DFT results

At the PBEsol + Boltzmann transport with a constant mean free path level, LiTi₃S₆ (lithium titanium sulfide) (P3̄m1) (r2SCAN-relaxed structure) (remark: not checked against measurements; without dispersion, so weakly bound layers or chains may lie too far apart) shows an orbital MR (B ⊥ I, Bλ = 100 T nm, three-axis average) of 1.8 %, an orbital MR (B ⊥ I, Bλ = 1000 T nm, three-axis average) of 75 %, an orbital LMR at B × MFP = 100 T nm (mean of three axes) of 0.63 % and an orbital LMR at B × MFP = 1000 T nm (mean of three axes) of 37 %.
According to HSE06, an O vacancy holding one H in amorphous In-Zn oxide (In:Zn = 1:2) (mean over 6 sites with 2 In + 2 Zn around the site, Fermi level at the conduction band minimum, against ½O2 and ½H2) (remark: a learned potential made the glass; not checked against measurements; some of its traps are shallow in r2SCAN, and may ionise in a larger cell) has an energy of formation for charge state -1 of 4.63 eV.
According to PBEsol on r2SCAN geometries, dissolved Mo in NiAl (Pm-3m) (rich limits set by the pure elements or spontaneous vacancies, ignoring other compounds) (remark: the same calculation in r2SCAN missed its lab check; this route is in doubt) has a Ni-rich equilibrium activation enthalpy of diffusion via V_Ni, with its most stable site as the zero of energy of 4.70 eV and an activation energy for Ni-vacancy-mediated diffusion at equilibrium under Al-rich conditions, referenced to the most stable site of 2.56 eV.
At the rev-vdW-DF2//r2SCAN+rVV10 level, SiH2(NMe2)2 adsorbed on a free monolayer of MoS2 (coverage 0.72 per nm², intact) (remark: not checked against measurements) shows an adsorbate binding energy Eb (more negative = stronger binding) of -0.47 eV.
At the r2SCAN with HSE06 band edges level, interstitial Ti in Cu2O (Pn-3m) (in the growth that favours it most, with chemical potentials relative to the elements of -6.86 eV for Ti) (remark: a lower state may be missing; not checked against measurements) shows a formation energy at the VBM for charge state +2 of 5.30 eV and a midgap formation energy of 7.33 eV.
At the CCSD(T)//ωB97X-D3(BJ) level, gaseous BH(OH2) (name: aquahydridoboron) (remark: not checked against measurements; more diffuse functions might bind the anion more) shows a vertical electron detachment energy of the weakly bound anionic fragment complex of -0.07 eV.
According to r2SCAN, a Ga atom (bonded to 4 O; 3.43 Å from the defect) at an O vacancy holding one H (charge -1; as H on metal; the missing O was bonded to 1 In and 2 Ga; nearest metals Ga at 1.7 Å, In at 1.8 Å, Ga at 2.3 Å, Ga at 3.2 Å and Ga at 3.3 Å) in amorphous 1:4:1 indium-gallium-zinc oxide (remark: such values missed their lab check; a learned potential made the glass; metals trap two of the electrons, and in HSE06 such forms are almost never as stable as charge +1) has a ⁷¹Ga QCC (C_Q) of 8.8 MHz and an EFG asymmetry parameter η of 0.49.
At the r2SCAN+rVV10 level, a surface Mo atom (bonded to 2 O and 10 Mo, and to Cl of the adsorbate; 1.1 Å below the adsorbate-free surface's top heavy atom; one of 2 alike) beside reacted Si2Cl6 (split into Cl4Si2 (on O) and 2 × Cl (on Mo)) on O(2×1)/Mo(110) with threefold-hollow adsorption at θ_O = 0.5 (adsorbate coverage of 0.89 per nm²) (remark: other products may be lower) shows a shortest Mo–O bond length of 2.04 Å, a maximum Mo–O bond length of 2.06 Å, a shortest Mo–Mo bond length of 2.69 Å, a largest bond length d(Mo–Mo) of 3.16 Å and a Mo–Cl(ads) bond length of 2.61 Å.
According to HSE06 on r2SCAN geometries, an In atom (bonded to 5 O and 1 H; to 6 O without the defect; 2.08 Å from the defect) at an O vacancy holding one H (charge +1; as H on metal; the missing O was bonded to 3 In and 1 Zn; nearest metals Zn at 1.9 Å, In at 2.2 Å, In at 2.4 Å, In at 2.6 Å and In at 3.5 Å) in amorphous In-Ga-Zn oxide (In:Ga:Zn = 2:1:1) (remark: such values missed their lab check, which had only other elements; a learned potential made the glass) has a nuclear quadrupole interaction constant C_Q(¹¹⁵In) of -245 MHz.
At the binary-encounter-Bethe (BEB) theory on Hartree-Fock orbitals with an ωB97M-V threshold level, gaseous TaS2 (name: tantalum disulfide) (remark: not checked against measurements; Hartree-Fock's electronic state may differ from DFT's) shows an electron-impact total ionization cross section (TICS) at 70 eV of 13.0 Å², an electron-impact total ionization cross section (TICS) at 100 eV of 12.0 Å², an electron-impact total ionization cross section (TICS) at 200 eV of 8.95 Å², an electron-impact total ionization cross section (TICS) at 500 eV of 5.01 Å² and an electron-impact total ionization cross section (TICS) at 1000 eV of 2.98 Å².
At the r2SCAN level, Y on Ge's site in diamond-cubic Ge (Fd-3m) shows a d_min(Y–Ge), q = +1 of 2.71 Å, a displacement of Y from the lattice site in charge state +1 of 1.18 Å, a d_min(Y–Ge), q = -1 of 2.79 Å and a displacement of Y from the lattice site in charge state -1 of 1.14 Å.
According to transition-state theory on optB88-vdW//r2SCAN+rVV10, the reaction HfCp2Cl2 → Hf(C5H5)2Cl* + Cl* (HfCp2Cl2 = dichlorobis(cyclopentadienyl)hafnium) on pristine W(110) (at a gas pressure of 10 Pa, in a 1.13 nm² simulation cell) (remark: r2SCAN+rVV10 missed its lab check on sticking probabilities; an upper limit; no saddle was found) has a log10 of the probability of reaction per gas-surface collision at 250 °C of 0.0.
According to RPBE-D3//r2SCAN+rVV10, AlMe2Cl adsorbed on graphite(0001) (associative (non-dissociative) adsorption at 0.77 nm⁻²) (remark: not checked against measurements) has an adsorption energy relative to ½ [AlMe2Cl]2 of 0.07 eV.
At the r2SCAN-D4//ωB97X-D3(BJ) level, the gas-phase dissociation ZrFCl3 → ZrCl3 + F (remark: not checked against measurements) shows a BDE at 0 K of 6.53 eV.
According to HSE06 + one-dimensional multiphonon theory, a selenium-on-carbon substitution in 4H-SiC (C(h) site, total magnetization 0 μ_B (q = +2) and 1 μ_B (q = +1)) (remark: from an extrapolated curve; near or past the s-wave limit, so it only shows fast capture; such values missed their lab check badly, and real capture can be far faster) has a direct non-radiative multiphonon capture cross-section for electrons at 300 K, defect initially in charge state +2 of 4.2e-13 cm², a direct non-radiative multiphonon capture cross-section for electrons at 150 K, defect initially in charge state +2 of 7.5e-13 cm², a direct non-radiative multiphonon capture cross-section for electrons at 450 K, defect initially in charge state +2 of 3.2e-13 cm², an electron capture coefficient Cn at 300 K by direct multiphonon capture, initial charge state +2 of 8.3e-06 cm³/s and an Eσ for electron capture near 300 K, initial charge state q = +2 of -0.02 eV.
According to rev-vdW-DF2//r2SCAN+rVV10, the reaction pyridine → C5H4N* + H* (by C-H scission, on the surface's metal atoms) on clean TiN(100) surface (in-plane cell area 1.16 nm²) (remark: r2SCAN+rVV10 missed its lab check on barriers; its electronic state is in doubt) has an activation energy from the adsorbed state of 1.15 eV and a transition-state energy referenced to the reactants at infinite separation of 0.21 eV.
At the HSE06 on r2SCAN geometries level, the extrinsic stacking fault on (111) in Si (Fd3̄m) (image separation of 50 Å) (remark: a shift away from the gap comes only from the repetition) shows a calculated narrowing of the energy gap Eg of 0.022 eV, a valence band maximum relative to that of the perfect crystal of 0.052 eV and a conduction band offset relative to the perfect crystal (positive upward) of 0.030 eV.
According to scalar-relativistic r2SCAN, a two-atom system of uncharged Fe and Ag in free space (minimum-energy electronic state among those found) has a highest occupied one-electron energy level at an internuclear separation of 0.7 Å of -4.38 eV, a highest occupied one-electron energy level at an internuclear separation of 0.8 Å of -4.44 eV, a highest occupied one-electron energy level at an internuclear separation of 0.9 Å of -4.59 eV, a highest occupied one-electron energy level at an internuclear separation of 1 Å of -4.68 eV, a highest occupied one-electron energy level at an internuclear separation of 1.1 Å of -4.38 eV and a highest occupied one-electron energy level at an internuclear separation of 1.2 Å of -4.09 eV.
At the PBEsol level, wz-GaN with a cation-site Gd concentration of 16.7% ((0001) thin film under 0% biaxial strain, one quasirandom Ga₄₀Gd₈N₄₈ supercell) (remark: not checked against measurements) shows a lattice parameter a of 3.293 Å and a c-axis lattice parameter of 5.270 Å.
According to LAK on r2SCAN geometries, an In atom (bonded to 5 O at 2.03 to 2.31 Å) in a-InGaZnO₄ at a low density of 4.75 g/cm³ (quenched, defect-free, sample ID 7) (remark: such values missed their lab check, which had only other elements; a learned potential made the glass) has a nuclear quadrupole interaction constant C_Q(¹¹⁵In) of -404 MHz.
According to binary-encounter-Bethe (BEB) theory on Hartree-Fock orbitals with an ωB97M-V threshold, gaseous BCl2(NEt2) (name: dichloro(diethylamino)borane) (remark: not checked against measurements) has an electron-impact total ionization cross section (TICS) at 10 eV of 0.0914 Å², an electron-impact total ionization cross section (TICS) at 12 eV of 0.380 Å², an electron-impact total ionization cross section (TICS) at 15 eV of 1.85 Å², an electron-impact total ionization cross section (TICS) at 20 eV of 6.21 Å², an electron-impact total ionization cross section (TICS) at 30 eV of 12.8 Å² and an electron-impact total ionization cross section (TICS) at 50 eV of 18.6 Å².
At the ωB97M-V//ωB97X-D3(BJ) level, the gas-phase dissociation SiF3(OtBu)⁺ → SiF2(OtBu)⁺ + F (remark: not checked against measurements) shows a ΔE of dissociation at 0 K of 4.27 eV.
According to HSE06, an oxygen divacancy in cubic Y₂O₃ (Ia3̄) (charge -1, spin 1/2, about C2 symmetry, nucleus: O with 4 Y at 2.22 to 2.32 Å, 4.58 Å from the atom with the most spin, mean of 2 alike) has a PAW-sphere p spin population of the atom of 0.004 electrons.
According to r2SCAN, an In atom (bonded to 6 O; 2.57 Å from the defect) at interstitial H (charge +1; as a hydroxyl; nearest metals In at 2.4 Å, Ga at 2.5 Å, In at 2.6 Å, Ga at 3.0 Å and Ga at 3.4 Å) in amorphous oxide of In and Ga in the atomic ratio 1:5 (remark: such values missed their lab check, which had only other elements; a learned potential made the glass) has a nuclear quadrupole interaction constant C_Q(¹¹⁵In) of 160 MHz and an EFG asymmetry parameter η of 0.29.